First-principles data

## RuTiSr₂O₆ (P4/mcc)
DFT-PBEsol results
density of states within about 0.4 eV of the Fermi level: 0.370 states/eV per atom

## Cu2AlSn (P-6m2), on the lattice of Au2AlSn
DFT (LDA) results
remark: doubtful
density of states within about 0.2 eV of the Fermi level: 0.336 states/eV per atom

## AuCrO2 (R-3m), on the lattice of AgCrO2
DFT-PBEsol results
largest spin moment on one atom: 2.858 μB

## Au₂P (Fd-3m)
DFT-PBE results
energy of formation: 0.6 eV/atom